GGA-PBEsol run on tetragonal zirconium dihydride finished: bulk resistivity × MFP, basal plane = 19.82 10⁻¹⁶ Ω m², ρ0 × λ (∥ c) = 18.03 10⁻¹⁶ Ω m²
GGA-PBE run on Cs2NaMnF6 (Fm-3m) finished: density = 4.367 g/cc, mean nearest-neighbour (NN) spacing = 2.258 angstrom, unit-cell parameter a = 8.863 angstrom, mean bond length between the Mn site and its 6 nearest neighbours = 1.978 angstrom; vs experiment: a = 8.762 Å (cubic elpasolite, high-pressure form)